Computed values

- O vacancy with added H and OH near the interface of HfO2/SiO2 on Si(001), interface 1 (upper Si(001) against SiO2) + 0.1 Å into a-SiO2: HISS (remark: one site in one model; a lower structure may be missing; not checked against measurements) reaction energy for passivation exchanging atoms with gas-phase H2 and O2, Fermi level at mid-gap of Si, exothermic negative -3.64 eV, passivation reaction energy (negative if exothermic) from H2O (Fermi level at mid-gap of Si) -0.88 eV